Simulation summary

[HSE03] Hf3TiS4Se4 [Cm], nanosheet, 2 layers: electron band mass = 0.48 m_e